GaSc3O6 [R3, rhombohedral], +1% isotropic strain within the (0001) plane
functional: PET-OMAD-S (machine-learned potential)
volume per atom: 11.2 A^3/atom

ordered Cd0.25Zn0.75Se0.25Te0.75 [Pmm2, orthorhombic]
functional: RPBE
volume per atom: 31.9 A^3/atom